Formula, Symmetry, observed, Theory, Remark, Result
stibiotantalite (O4SbTa), -, -, "an optimally tuned hybrid (PBE-based, with a spin-orbit correction)", -, "computed Eg,dir − Eg,fund (OT hybrid functional) 0.01 eV"
orthorhombic LiNaSe2Zn, "Amm2, no. 38", -, r²SCAN, -, net magnetization 0.00 μ_B/atom
trigonal CSe2Ta2, "P-3m1, no. 164", -, r2SCAN+rVV10, -, enthalpy of formation -0.91 eV/atom
Li2CuSi2, I41/amd, -, r2SCAN with the coupling to phonons, -, Sommerfeld constant γ from r2SCAN 3.35 mJ/(mol K²)
monoclinic CdO8Ti2Zn3, "C2, no. 5", -, r²SCAN, -, enthalpy of formation -2.25 eV/atom
hexagonal GaN3Ti4, "P6_3/mmc, no. 194", -, r²SCAN, -, mean atomic volume 11.2 Å3/atom
orthorhombic P2S6Tl2, "Immm, no. 71", -, "r2SCAN, of the electrons alone", -, optical anisotropy Δn 0.237; optical index n 2.414
rhombohedral S2Ti, "R-3m, no. 166", S2Ti (P-3m1): density 3.22 g/cm³ (293 K), vdW-DF3-opt2, -, density 3.03 g/cm³; signed distance to the hull of all other phases (positive above) 31 meV atom⁻¹; electronic density of states at the Fermi level N(EF) 0.11 per eV per atom
tetragonal Br4IInSn2, "I4/mcm, no. 140", -, r2SCAN+rVV10, -, density 5.07 g/cm³; signed distance to the hull of all other phases (positive above) 39 meV atom⁻¹; energy of cohesion 2.84 eV/atom
KHg2ScTe4, C2/m, -, r²SCAN, -, enthalpy of formation -0.76 eV/atom
orthorhombic CsCuNd2Se4, "Cmcm, no. 63", -, HSE06, 4f levels left out, computed energy band gap 1.65 eV
tetragonal AcGe2PdSi, "I4mm, no. 107", -, r²SCAN, -, 300 K resistivity of 8-nm-wide square nanowires calculated with the r²SCAN functional 25.6 uOhm cm